Calculated properties

SbVAs2I2 (P-6m2) / LAK / calculated VBM–CBM gap 0.0 eV